Calculated properties

crystal & space group & system & method & bond distance r_Ti–O (bond with the largest elongation, shear strain 14%) [Å] & bond distance r_Ti–O (bond with the largest elongation, shear strain 14.9%) [Å] & bond distance r_Ti–O (bond with the largest elongation, shear strain 15.3%) [Å] & bond distance r_Ti–O (bond with the largest elongation, shear strain 15.8%) [Å] & bond distance r_Ti–O (bond with the largest elongation, shear strain 17.5%) [Å] \\
\hline
TiO2 & I41/amd & anatase structure, in shear on (011) along [100], other stresses relaxed & r2SCAN & 1.993 & 1.997 & 2.003 & 2.012 & 2.006 \\